DFT results

DFT (PBE) predicts that SiO2 in P1, #1 has a lattice parameter along the a axis of 4.959 Å, a b-axis length of 7.139 Å and a lattice parameter c of 7.145 Å. WC predicts that a substitutional oxygen impurity at the nitrogen site (O_N) in Ti2CN in R-3m, #166 (25% O) has a near-Fermi-level density of states (DOS, window half-width ≈ 0.4 eV) of 0.332 states/eV per atom. DFT (r2SCAN) predicts that Co6ZrGe6 in P6/mmm, #191 has a near-Fermi-level density of states (DOS, window half-width ≈ 0.4 eV) of 0.622 states/eV per atom. As measured, HgTe (F-43m) has a band gap of 0.0 eV (300 K). HSE06@PBE predicts that cinnabar HgTe has a calculated electronic band gap of 0.85 eV.